Crystal & Symmetry & Method & V/N [Å³/atom] \\
\hline
LuCu2Si2 & I4/mmm & PBEsol & 14.8 \\